| Formula | System | Functional | Remark | Result |
|---|---|---|---|---|
| a-InGaZnO4 model prepared by cooling at 270 K/ps | O atom (neighbours Ga at 1.80 Å (which has 4 O), Ga at 1.86 Å (4 O), In at 2.38 Å (6 O)), defect-free, quenched sample 1, 1 eV broadening, energy scale calibrated to ZnO's measured peak | r²SCAN with a full core hole | such values missed their lab check; a learned potential made the glass | O K-edge absorption onset at a cross section of 0.25 Mb 532.33 eV; center of gravity of the O K-edge absorption from 528 to 548 eV 538.64 eV; O K-edge NEXAFS peak position (1st of 3) 534.6 eV; position of the 2nd of 3 oxygen K-edge absorption peaks 539.1 eV; energy position of peak 3 of 3 in the O K-edge absorption spectrum 542.4 eV |
| amorphous 5:1:6 indium-gallium-zinc oxide | O atom (neighbours Ga at 1.88 Å (which has 4 O), Zn at 2.00 Å (4 O), Zn at 2.01 Å (4 O), Zn at 2.18 Å (4 O)), defect-free, quenched sample 1, 1 eV broadening, energy scale calibrated to ZnO's measured peak | r²SCAN with half a core hole | such values missed their lab check; a learned potential made the glass | O K-edge absorption onset at a cross section of 0.25 Mb 532.55 eV; center of gravity of the O K-edge absorption from 528 to 548 eV 538.80 eV; O K-edge NEXAFS peak position (1st of 3) 534.9 eV; position of the 2nd of 3 oxygen K-edge absorption peaks 537.6 eV; energy position of peak 3 of 3 in the O K-edge absorption spectrum 546.4 eV |
| amorphous 2:2:1 indium-gallium-zinc oxide | O atom (neighbours Ga at 1.85 Å (which has 4 O), Ga at 1.87 Å (5 O), Ga at 2.07 Å (5 O)), defect-free, quenched sample 3, 1 eV broadening, energy scale calibrated to ZnO's measured peak | LAK with a full core hole on r²SCAN geometries | such values missed their lab check; a learned potential made the glass | O K-edge absorption onset at a cross section of 0.25 Mb 532.52 eV; center of gravity of the O K-edge absorption from 528 to 548 eV 538.56 eV; O K-edge NEXAFS peak position (1st of 4) 534.8 eV; position of the 2nd of 4 oxygen K-edge absorption peaks 538.3 eV; energy position of peak 3 of 4 in the O K-edge absorption spectrum 540.4 eV; O K-edge NEXAFS peak position (4th of 4) 545.7 eV |
| amorphous 3:1:1 indium-gallium-zinc oxide | O atom (neighbours In at 2.10 Å (which has 5 O), In at 2.16 Å (4 O), In at 2.26 Å (6 O), In at 2.45 Å (6 O); 2.27 Å from the defect) at an O vacancy (charge +2; the missing O was bonded to 3 In; nearest metals In at 2.1 Å, In at 2.2 Å, In at 2.3 Å, In at 3.2 Å and In at 3.3 Å), 1 eV broadening, energy scale calibrated to ZnO's measured peak | r²SCAN with a full core hole | such values missed their lab check; a learned potential made the glass | O K-edge absorption onset at a cross section of 0.25 Mb 530.88 eV; center of gravity of the O K-edge absorption from 528 to 548 eV 538.24 eV; O K-edge NEXAFS peak position (1st of 2) 532.5 eV; position of the 2nd of 2 oxygen K-edge absorption peaks 538.5 eV |
| amorphous indium zinc oxide with an atomic In:Zn ratio of 1:1 | O atom (neighbours In at 2.02 Å (which has 5 O), In at 2.06 Å (6 O), In at 2.16 Å (5 O)), defect-free, quenched sample 1, 1 eV broadening, energy scale calibrated to ZnO's measured peak | r²SCAN with half a core hole | such values missed their lab check; a learned potential made the glass | O K-edge absorption onset at a cross section of 0.25 Mb 531.17 eV; center of gravity of the O K-edge absorption from 528 to 548 eV 538.31 eV; O K-edge NEXAFS peak position (1st of 2) 533.4 eV; position of the 2nd of 2 oxygen K-edge absorption peaks 538.9 eV |
| amorphous 1:1:4 indium-gallium-zinc oxide | O atom (neighbours Zn at 1.87 Å (which has 4 O), Zn at 2.07 Å (4 O), In at 2.10 Å (5 O), Zn at 2.44 Å (5 O); 3.99 Å from the defect) at an O vacancy (charge 0; the missing O was bonded to 1 Ga and 2 Zn; nearest metals Ga at 1.5 Å, Zn at 1.7 Å, Zn at 1.7 Å, Zn at 3.4 Å and Zn at 3.4 Å), 1 eV broadening, energy scale calibrated to ZnO's measured peak | r²SCAN with a full core hole | such values missed their lab check; a learned potential made the glass | O K-edge absorption onset at a cross section of 0.25 Mb 531.25 eV; center of gravity of the O K-edge absorption from 528 to 548 eV 538.21 eV; O K-edge NEXAFS peak position (1st of 3) 533.0 eV; position of the 2nd of 3 oxygen K-edge absorption peaks 536.4 eV; energy position of peak 3 of 3 in the O K-edge absorption spectrum 539.3 eV |
| amorphous 2:1:1 indium-gallium-zinc oxide | O atom (of a hydroxyl; neighbours In at 2.17 Å (which has 6 O), In at 2.25 Å (6 O), In at 2.29 Å (6 O); H at 0.967 Å; 0.97 Å from the defect) at interstitial H (charge +1; as a hydroxyl; nearest metals In at 2.7 Å, In at 2.7 Å, In at 2.8 Å, In at 3.2 Å and Ga at 3.4 Å), 1 eV broadening, energy scale calibrated to ZnO's measured peak | r²SCAN with half a core hole | such values missed their lab check; a learned potential made the glass | O K-edge absorption onset at a cross section of 0.25 Mb 533.81 eV; center of gravity of the O K-edge absorption from 528 to 548 eV 540.05 eV; O K-edge NEXAFS peak position (1st of 2) 536.2 eV; position of the 2nd of 2 oxygen K-edge absorption peaks 540.0 eV |
| amorphous 1:3:6 indium-gallium-zinc oxide | hydroxyl's O at interstitial H (charge +1) | r²SCAN with a full core hole | such values missed their lab check; a learned potential made the glass; some sites aren't minima in HSE06; some sites include a lasting rearrangement of the glass | onset energy E_onset of the O K absorption edge at 0.25 Mb (average of 15 site values, 1 eV broadening, calibrated against the measured ZnO peak) 533.56 eV; oxygen K-edge X-ray absorption threshold, lowest of 15 sites, taken where the cross section reaches 0.25 Mb with 1 eV broadening and calibration against the measured peak of ZnO 533.11 eV; O K-edge XAS leading-edge position at a cross section of 0.25 Mb, maximum over 15 absorbing sites, with 1 eV broadening and energies calibrated to the measured ZnO peak 534.04 eV; variability (1 SD) of the O K-edge absorption threshold across 15 sites 0.35 eV; mean O K-edge absorption threshold energy over the 3 sites coordinated to 1 Ga and 1 Zn (defined at 0.25 Mb, 1 eV broadening, energy axis calibrated on the measured ZnO peak) 533.66 eV; mean O K-edge absorption threshold energy over the 3 sites coordinated to 1 In and 2 Zn (defined at 0.25 Mb, 1 eV broadening, energy axis calibrated on the measured ZnO peak) 533.30 eV |
| amorphous In-Ga-Zn oxide (In:Ga:Zn = 3:1:2) | O atom (of a hydroxyl; neighbours In at 2.32 Å (which has 6 O), In at 2.34 Å (6 O), In at 2.36 Å (6 O); H at 0.972 Å; 0.97 Å from the defect) at interstitial H (charge +1; as a hydroxyl; nearest metals In at 2.6 Å, In at 2.6 Å, In at 2.7 Å, In at 3.1 Å and In at 3.3 Å), 1 eV broadening, energy scale calibrated to ZnO's measured peak | LAK with a full core hole on r²SCAN geometries | such values missed their lab check; a learned potential made the glass | O K-edge absorption onset at a cross section of 0.25 Mb 533.10 eV; center of gravity of the O K-edge absorption from 528 to 548 eV 538.56 eV; O K-edge NEXAFS peak position (1st of 3) 535.0 eV; position of the 2nd of 3 oxygen K-edge absorption peaks 538.5 eV; energy position of peak 3 of 3 in the O K-edge absorption spectrum 540.8 eV |
| amorphous In-Ga-Zn oxide (In:Ga:Zn = 1:3:2) | O atom (neighbours Ga at 1.88 Å (which has 4 O), Ga at 1.91 Å (4 O), Zn at 2.00 Å (5 O), In at 2.30 Å (5 O)), defect-free, quenched sample 3, 1 eV broadening, energy scale calibrated to ZnO's measured peak | r²SCAN with a full core hole | such values missed their lab check; a learned potential made the glass | O K-edge absorption onset at a cross section of 0.25 Mb 532.93 eV; center of gravity of the O K-edge absorption from 528 to 548 eV 538.81 eV; O K-edge NEXAFS peak position (1st of 3) 534.8 eV; position of the 2nd of 3 oxygen K-edge absorption peaks 537.3 eV; energy position of peak 3 of 3 in the O K-edge absorption spectrum 546.8 eV |
| amorphous 1:1:2 indium-gallium-zinc oxide | O atom (neighbours Ga at 1.80 Å (which has 4 O), Ga at 2.06 Å (6 O), In at 2.11 Å (5 O); 3.51 Å from the defect) at an O vacancy (charge 0; the missing O was bonded to 1 In, 1 Ga and 2 Zn; nearest metals Zn at 1.6 Å, Zn at 1.7 Å, In at 2.1 Å, Ga at 2.9 Å and Ga at 3.7 Å), 1 eV broadening, energy scale calibrated to ZnO's measured peak | r²SCAN with a full core hole | such values missed their lab check; a learned potential made the glass; includes a lasting rearrangement of the glass | O K-edge absorption onset at a cross section of 0.25 Mb 531.77 eV; center of gravity of the O K-edge absorption from 528 to 548 eV 538.74 eV; O K-edge NEXAFS peak position (1st of 4) 533.4 eV; position of the 2nd of 4 oxygen K-edge absorption peaks 535.4 eV; energy position of peak 3 of 4 in the O K-edge absorption spectrum 539.9 eV; O K-edge NEXAFS peak position (4th of 4) 546.7 eV |
| amorphous 2:1:2 indium-gallium-zinc oxide | O atom (neighbours Zn at 1.93 Å (which has 4 O), In at 2.07 Å (4 O), Zn at 2.14 Å (5 O), In at 2.55 Å (5 O)), defect-free, quenched sample 1, rearranged to a lower form, 1 eV broadening, energy scale calibrated to ZnO's measured peak | r²SCAN with half a core hole | such values missed their lab check; a learned potential made the glass | O K-edge absorption onset at a cross section of 0.25 Mb 531.21 eV; center of gravity of the O K-edge absorption from 528 to 548 eV 538.11 eV; O K-edge NEXAFS peak position (1st of 4) 533.0 eV; position of the 2nd of 4 oxygen K-edge absorption peaks 535.4 eV; energy position of peak 3 of 4 in the O K-edge absorption spectrum 537.2 eV; O K-edge NEXAFS peak position (4th of 4) 542.8 eV |
| amorphous In-Ga oxide (In:Ga = 3:1) | O atom (of a hydroxyl; neighbours In at 2.13 Å (which has 6 O), Ga at 2.20 Å (5 O), In at 2.25 Å (5 O); H at 0.972 Å; 0.97 Å from the defect) at interstitial H (charge +1; as a hydroxyl; nearest metals In at 2.8 Å, Ga at 2.9 Å, In at 2.9 Å, In at 3.1 Å and In at 3.1 Å), 1 eV broadening, energy scale calibrated to ZnO's measured peak | r²SCAN with half a core hole | such values missed their lab check; a learned potential made the glass; includes a lasting rearrangement of the glass | O K-edge absorption onset at a cross section of 0.25 Mb 533.80 eV; center of gravity of the O K-edge absorption from 528 to 548 eV 539.83 eV; O K-edge NEXAFS peak position (1st of 3) 535.3 eV; position of the 2nd of 3 oxygen K-edge absorption peaks 538.7 eV; energy position of peak 3 of 3 in the O K-edge absorption spectrum 541.4 eV |
| amorphous In2O3 | O atom (neighbours In at 2.09 Å (which has 5 O), In at 2.12 Å (5 O), In at 2.23 Å (7 O)), defect-free, quenched sample 1, 1 eV broadening, energy scale calibrated to ZnO's measured peak | LAK with a full core hole on r²SCAN geometries | such values missed their lab check; a learned potential made the glass | O K-edge absorption onset at a cross section of 0.25 Mb 530.97 eV; center of gravity of the O K-edge absorption from 528 to 548 eV 538.49 eV; O K-edge NEXAFS peak position (1st of 4) 532.8 eV; position of the 2nd of 4 oxygen K-edge absorption peaks 536.5 eV; energy position of peak 3 of 4 in the O K-edge absorption spectrum 539.4 eV; O K-edge NEXAFS peak position (4th of 4) 546.2 eV |
| amorphous indium zinc oxide with an atomic In:Zn ratio of 1:3 | O atom (neighbours Zn at 2.00 Å (which has 4 O), Zn at 2.02 Å (4 O), Zn at 2.13 Å (4 O), In at 2.16 Å (5 O)), defect-free, quenched sample 1, 1 eV broadening, energy scale calibrated to ZnO's measured peak | r²SCAN with half a core hole | such values missed their lab check; a learned potential made the glass | O K-edge absorption onset at a cross section of 0.25 Mb 531.70 eV; center of gravity of the O K-edge absorption from 528 to 548 eV 538.45 eV; O K-edge NEXAFS peak position (1st of 3) 533.6 eV; position of the 2nd of 3 oxygen K-edge absorption peaks 535.5 eV; energy position of peak 3 of 3 in the O K-edge absorption spectrum 538.1 eV |
| amorphous 10:1:1 indium-gallium-zinc oxide | O atom (neighbours In at 2.08 Å (which has 5 O), In at 2.17 Å (5 O), In at 2.31 Å (6 O), In at 2.42 Å (6 O); 2.47 Å from the defect) at an O vacancy (charge +2; the missing O was bonded to 4 In; nearest metals In at 2.3 Å, In at 2.4 Å, In at 2.4 Å, In at 2.8 Å and In at 3.4 Å), 1 eV broadening, energy scale calibrated to ZnO's measured peak | LAK with a full core hole on r²SCAN geometries | such values missed their lab check; a learned potential made the glass | O K-edge absorption onset at a cross section of 0.25 Mb 530.50 eV; center of gravity of the O K-edge absorption from 528 to 548 eV 538.38 eV; O K-edge NEXAFS peak position (1st of 4) 533.7 eV; position of the 2nd of 4 oxygen K-edge absorption peaks 538.5 eV; energy position of peak 3 of 4 in the O K-edge absorption spectrum 541.8 eV; O K-edge NEXAFS peak position (4th of 4) 546.9 eV |
| amorphous 5:1:3 indium-gallium-zinc oxide | O atom (neighbours Zn at 1.86 Å (which has 4 O), In at 2.12 Å (5 O), In at 2.20 Å (6 O), Zn at 2.28 Å (5 O)), defect-free, quenched sample 1, 1 eV broadening, energy scale calibrated to ZnO's measured peak | r²SCAN with half a core hole | such values missed their lab check; a learned potential made the glass | O K-edge absorption onset at a cross section of 0.25 Mb 531.52 eV; center of gravity of the O K-edge absorption from 528 to 548 eV 538.71 eV; O K-edge NEXAFS peak position (1st of 3) 534.6 eV; position of the 2nd of 3 oxygen K-edge absorption peaks 538.5 eV; energy position of peak 3 of 3 in the O K-edge absorption spectrum 544.7 eV |
| amorphous 1:2:1 indium-gallium-zinc oxide | O atom (neighbours Ga at 1.83 Å (which has 4 O), Ga at 1.85 Å (4 O), In at 2.32 Å (6 O)), defect-free, quenched sample 4, 1 eV broadening, energy scale calibrated to ZnO's measured peak | r²SCAN with half a core hole | such values missed their lab check; a learned potential made the glass | O K-edge absorption onset at a cross section of 0.25 Mb 532.46 eV; center of gravity of the O K-edge absorption from 528 to 548 eV 538.81 eV; O K-edge NEXAFS peak position (1st of 2) 537.2 eV; position of the 2nd of 2 oxygen K-edge absorption peaks 541.3 eV |
| amorphous Ga2O3 | O atom (of a hydroxyl; neighbours Ga at 1.88 Å (which has 4 O), Ga at 1.99 Å (5 O); H at 0.983 Å; 0.98 Å from the defect) at interstitial H (charge +1; as a hydroxyl; nearest metals Ga at 2.4 Å, Ga at 2.5 Å, Ga at 2.7 Å, Ga at 3.1 Å and Ga at 3.3 Å), 1 eV broadening, energy scale calibrated to ZnO's measured peak | r²SCAN with a full core hole | such values missed their lab check; a learned potential made the glass; includes a lasting rearrangement of the glass | O K-edge absorption onset at a cross section of 0.25 Mb 534.18 eV; center of gravity of the O K-edge absorption from 528 to 548 eV 539.70 eV; O K-edge NEXAFS peak position (1st of 3) 536.6 eV; position of the 2nd of 3 oxygen K-edge absorption peaks 538.9 eV; energy position of peak 3 of 3 in the O K-edge absorption spectrum 542.3 eV |
| amorphous indium gallium oxide with an atomic In:Ga ratio of 1:1 | O atom (neighbours In at 2.09 Å (which has 6 O), In at 2.11 Å (6 O), In at 2.24 Å (5 O), In at 2.26 Å (6 O); 3.19 Å from the defect) at an O vacancy (charge +2; the missing O was bonded to 1 In and 2 Ga; nearest metals Ga at 1.9 Å, In at 2.5 Å, Ga at 2.7 Å, In at 3.4 Å and Ga at 3.5 Å), 1 eV broadening, energy scale calibrated to ZnO's measured peak | LAK with a full core hole on r²SCAN geometries | such values missed their lab check; a learned potential made the glass; includes a lasting rearrangement of the glass | O K-edge absorption onset at a cross section of 0.25 Mb 531.64 eV; center of gravity of the O K-edge absorption from 528 to 548 eV 538.28 eV; O K-edge NEXAFS peak position (1st of 3) 532.9 eV; position of the 2nd of 3 oxygen K-edge absorption peaks 535.1 eV; energy position of peak 3 of 3 in the O K-edge absorption spectrum 539.5 eV |